DFT results

Ni<sub>2</sub>SnS<sub>3</sub> (space group P-3m1), 119Sn Mössbauer spectroscopy by r2SCAN meta-GGA -> isomer shift against CaSnO3 or SnO2 (Sn) 3.10 mm/s, quadrupole splitting (Sn) 0.98 mm/s, field gradient Vzz (Sn) -11.8 ×10²¹ V/m², field gradient's asymmetry (Sn) 0.04